- ordered ZnSe0.25S0.75 in P-43m, In at the Zn position, ordered alloy: DD-RSH-CAM shortest In–S separation, defect charge +1 2.45 Å, indium displacement from the lattice site in the +1 charge state 0.03 Å, shortest In–S separation, defect charge -1 2.65 Å, indium displacement from the lattice site in the -1 charge state 0.86 Å